Task: estimate the PBEsol on HSE06 geometries result for a beryllium–vacancy defect pair (Be_{Ga}–V_{N}) in wurtzite gallium(III) nitride (P6_3mc, No. 186) (charge +1, spin 1/2, about C3v symmetry, nucleus: Ga with 4 N at 1.94 to 1.97 Å, 5.26 Å from the atom with the most spin, mean of 3 alike) (remark: this charge is never the stable one; rough, as it's sensitive to the k-mesh; the isotropic part lacks core polarization).
Answer: ⁶⁹Ga isotropic hyperfine coupling 20.4 MHz and axial hyperfine coupling constant b of ⁶⁹Ga (with A∥ = a + 2b) 0.52 MHz

Task: estimate the HSE result for Mo on Ga's site in β-Ga2O3 (C2/m) (charge 0, spin 3/2, on the Ga site with 6 O at a mean 2.00 Å, about Cs symmetry, nucleus: Ga with 4 O at 1.83 to 1.86 Å, 3.33 Å from the atom with the most spin) (remark: the isotropic part lacks core polarization).
Answer: ⁶⁹Ga isotropic hyperfine coupling 15.2 MHz and axial hyperfine coupling constant b of ⁶⁹Ga (with A∥ = a + 2b) 0.77 MHz

Task: estimate the HSE result for a gallium–nitrogen defect pair (Ga_{Zr}–N_{O}) in monoclinic zirconium oxide (charge +1, spin 1/2, on the O site with 3 Zr at a mean 2.09 Å, about C1 symmetry, nucleus: Ga with 4 O at 1.85 to 2.17 Å and 1 N at 1.93 Å, part of the defect, 1.93 Å from the atom with the most spin) (remark: this charge is never the stable one; the isotropic part lacks core polarization).
Answer: ⁶⁹Ga isotropic hyperfine coupling -114 MHz and axial hyperfine coupling constant b of ⁶⁹Ga (with A∥ = a + 2b) 2.33 MHz

Task: estimate the HSE result for a gallium–zinc defect pair (Ga_{In}–Zn_{In}) in bixbyite indium sesquioxide (charge 0, spin 1/2, on the In site with 6 O at a mean 2.18 Å and the In site with 6 O at a mean 2.19 Å, about C1 symmetry, nucleus: Ga with 6 O at 1.97 to 2.12 Å, part of the defect, 2.12 Å from the atom with the most spin) (remark: a lower, rearranged state exists; the isotropic part lacks core polarization).
Answer: ⁶⁹Ga isotropic hyperfine coupling -43.2 MHz and axial hyperfine coupling constant b of ⁶⁹Ga (with A∥ = a + 2b) 0.69 MHz

Task: estimate the r2SCAN on HSE06 geometries result for a tungsten-on-gallium substitution in zinc-blende gallium(III) arsenide (F-43m, No. 216) (charge +1, spin 1, about Td symmetry, nucleus: Ga with 4 As at 2.45 to 2.49 Å, 4.04 Å from the atom with the most spin, mean of 12 alike) (remark: the isotropic part lacks core polarization; in a test radical the isotropic part was over 25% off the all-electron value).
Answer: ⁶⁹Ga isotropic hyperfine coupling 56.2 MHz and axial hyperfine coupling constant b of ⁶⁹Ga (with A∥ = a + 2b) 3.48 MHz

Q: What does r2SCAN on HSE06 geometries give for a gallium-on-germanium substitution in rutile germanium oxide (P4_2/mnm, No. 136) (charge 0, spin 1/2, about Cs symmetry, nucleus: Ga with 6 O at 1.88 to 2.06 Å, part of the defect, 2.06 Å from the atom with the most spin) (remark: the isotropic part lacks core polarization; in a test radical the isotropic part was over 25% off the all-electron value)?
A: The ⁶⁹Ga isotropic hyperfine coupling is -34.3 MHz and the axial hyperfine coupling constant b of ⁶⁹Ga (with A∥ = a + 2b) is -0.57 MHz.

Task: estimate the HSE result for a magnesium–magnesium defect pair (Mg_{Ga}–Mg_{Ga}) in cubic gallium(III) phosphide (charge -1, spin 1/2, about C2v symmetry, nucleus: Ga with 4 P at 2.31 to 2.37 Å, 2.31 Å from the atom with the most spin, mean of 2 alike) (remark: probably depends on the cell's size; the isotropic part lacks core polarization).
Answer: ⁶⁹Ga isotropic hyperfine coupling -48.5 MHz and axial hyperfine coupling constant b of ⁶⁹Ga (with A∥ = a + 2b) -1.26 MHz

Task: estimate the HSE result for a lithium–zinc defect pair (Li_{Zn}–Zn_{Ga}) in monoclinic indium gallium zinc oxide (InGaZnO4) (P2/m, No. 10) (Ga and Zn ordered in rows, charge +1, spin 3/2, about C1 symmetry, nucleus: Ga with 5 O at 1.87 to 2.14 Å, 1.91 Å from the atom with the most spin) (remark: the isotropic part lacks core polarization).
Answer: ⁶⁹Ga isotropic hyperfine coupling -27.5 MHz and axial hyperfine coupling constant b of ⁶⁹Ga (with A∥ = a + 2b) -0.37 MHz

Q: What does HSE give for C on O's site next to Ga on Al's site in α-Al2O3 (R-3c) (charge -1, spin 1/2, about C1 symmetry, nucleus: Ga with 1 C at 1.86 Å and 5 O at 1.92 to 2.20 Å, part of the defect, 1.86 Å from the atom with the most spin) (remark: the isotropic part lacks core polarization)?
A: The ⁶⁹Ga isotropic hyperfine coupling is -102 MHz and the axial hyperfine coupling constant b of ⁶⁹Ga (with A∥ = a + 2b) is 9.61 MHz.